Computed values

Formula & System & Functional & Remark & Result \\
\hline
Mg_3 on low-temperature (α) cristobalite SiO$_{2}$(101), 4.9 F·nm⁻² & lowest form found, unreacted with the surface & r2SCAN+rVV10 & this method missed its lab check; the flat form isn't level & energy released per atom when isolated adatoms aggregate into the cluster (positive if exothermic) 0.18 eV; E$_{detach}$ (one atom to an isolated adatom) 0.41 eV; energy per metal atom referenced to the bulk phase of the metal 1.51 eV; cluster binding energy per atom with respect to atoms in vacuum (> 0 if bound) 0.31 eV \\
polar orthorhombic (Pca21) HfO$_{2}$ with Sr on 6.25% of the cation sites and Ta on 12.5% of the cation sites & stress-free, one quasi-random Hf26Ta4Sr2O64 cell, lowest unconstrained path found for polarization reversal in 32 formula units & DFT (r2SCAN) & not checked against measurements; the saddle is unconfirmed & ΔE$_{sw}$ (switching barrier) 16.8 meV per formula unit \\
monoclinic HfO$_{2}$ & defect pair of a substitutional barium impurity at the hafnium site and a substitutional tungsten impurity at the hafnium site ($\mathrm{Ba_{Hf}}$–$\mathrm{W_{Hf}}$), charge -2, spin 1, about C1 symmetry, nucleus: O with 1 W at 1.97 Å, 1 Hf at 2.01 Å and 1 Ba at 2.56 Å, 1.97 Å from the atom with the most spin & PBEsol on HSE06 geometries & - & a$_{iso}$(¹⁷O) 1.97 MHz; ¹⁷O dipolar hyperfine coupling T (A∥ = a$_{iso}$ + 2T) -2.67 MHz; nuclear quadrupole coupling constant of ¹⁷O -2.70 MHz; atomic spin population (Voronoi partitioning) 0.074 electrons \\
HfO$_{2}$ on In$_{3}$GaZn$_{2}$O$_{8}$ (both amorphous) & O atom (bonded to 1 Ga at 1.94 Å, 2 In at 2.20 to 2.24 Å and 1 Hf at 2.37 Å; 4.3 Å from the defect's centre; 1.1 Å into the amorphous In3GaZn2O8 from the interface) at an O vacancy (charge +2; 0.5 Å into the amorphous In3GaZn2O8 from the interface) in a stack & PBEsol ΔSCF on HSE06 geometries & atoms' shifts narrowly missed their lab check; one small model of the interface; includes a wider rearrangement of the stack & ΔE$_{B}$(O 1s) referenced to the average line position inside the a-In$_{3}$GaZn$_{2}$O$_{8}$ layer without the defect 0.60 eV; O 1s binding energy shift due to initial-state effects, relative to the line averaged over the interior of the amorphous In$_{3}$GaZn$_{2}$O$_{8}$ before the defect is introduced 0.72 eV; core-hole relaxation contribution to the O 1s chemical shift vs. the defect-free a-In$_{3}$GaZn$_{2}$O$_{8}$ interior average -0.12 eV \\